| Compound | Theory | Formation energy relative to the atom in crystalline Si [eV] | Energy change in the hop [eV] |
|---|---|---|---|
| Si migration along O-Si⁴⁺-O at the Si(001)/SiO2 interface (model A, around site 31, Si-O-Si angles 161° and 148°) | HSE06 (CP2K, on relaxed structures, mesh: 4) | 4.59 | -0.954 |